We ran r2SCAN meta-GGA on Sn substituting for Sc (site 2 of 2) in Sc2S3 (space group Fddd) (1 of 16 replaced) and found that its unit-cell parameter a is 7.461 Å, its unit-cell parameter b is 10.47 Å, its lattice constant c is 22.13 Å, its average nearest-neighbor distance at the 6-coordinate dopant site is 2.646 Å and its relative change in volume per atom is 1.189 %.

When RbBeCl3 (space group Cmc21) is calculated with r2SCAN meta-GGA, the formation energy is -1.93 eV atom⁻¹.

We ran MS0 on the (1 0 0) facet of Mg2Au2Ag3 (space group C2/m) (8.8 Å thick layer) and found that its E_vac − E_F is 3.55 eV.

We ran MS-PBEl on Pt substituting for Ni in CaNi2O5 (space group Pmmn) (1 of 8 replaced) and found that its near-Fermi-level density of states (DOS, window half-width ≈ 0.4 eV) is 0.222 states/eV per atom, its spin polarization near the Fermi level is 36.23 %, its cell spin magnetic moment is 6.061 μB and its highest spin magnetic moment among all atomic sites is 0.858 μB.

We ran r2SCAN meta-GGA on Sc2TiZnN (space group P4/mmm) and found that its near-Fermi-level density of states (DOS, window half-width ≈ 0.4 eV) is 0.500 states/eV per atom.

When a neutral Ru interstitial in Ba2RuN2 (space group I4/mmm) (25-atom cell) is calculated with HSE06 hybrid DFT, the calculated electronic gap between occupied and empty levels is 0.147 eV, the cell spin magnetic moment is 4 μB and the highest spin magnetic moment among all atomic sites is 0.802 μB.

We ran WC on InGa5PAs5 (space group Cm) and found that its formation energy is -0.30 eV atom⁻¹.

We ran r2SCAN meta-GGA on W substituting for Ta in LaLu2TaO7 (space group Cmcm) (1 of 4 replaced) (remark: doubtful) and found that its highest spin magnetic moment among all atomic sites is 0.520 μB.

When the (1 1 0) facet of CoFe (space group Pm-3m) (4.0 Å thick layer) is calculated with r2SCAN meta-GGA, the surface energy γ is 2.66 J m⁻².

We ran GGA-PBEsol on RhPt8Al2 (space group C2/m) and found that its formation energy is -0.45 eV atom⁻¹.

When TaNb3Pd8 (space group Immm) is calculated with MS-B86bl (remark: doubtful: it includes the strain energy of another functional's geometry), the formation energy is -0.45 eV atom⁻¹.

We ran r2SCAN meta-GGA on the (0 1 0) facet of MnCo2 (space group Cmcm) (12.7 Å thick layer) and found that its near-Fermi-level density of states (DOS, window half-width ≈ 0.2 eV) is 1.012 states/eV per atom, its spin polarization near the Fermi level is -52.83 % and its highest spin magnetic moment among all atomic sites is 3.277 μB.

When Ga substituting for Ge in Ba2FeGe2O7 (space group P-421m) (1 in 8) is calculated with HISS (remark: doubtful), the calculated max. energy gap near E_F is 2.157 eV.

When Ga substituting for Al (site 1 of 3) in MgAl6HfN8 (space group C2/m) (1 of 12 replaced) is calculated with PET-MAD-S 1.6+D3(BJ) (machine-learned potential), the ΔE_sub is 2.58 eV.

When Ga substituting for Cd in K2CdAsH (space group P21/m) (1 in 8) is calculated with DSH (remark: doubtful: the k-mesh, or the interpolation on it, may be too coarse), the calculated max. energy gap near E_F is 1.631 eV, the cell spin magnetic moment is 1 μB and the highest spin magnetic moment among all atomic sites is 0.045 μB.

We ran OFR2 on HfZrN (space group P3m1) and found that its calculated E_gap is 0.00 eV.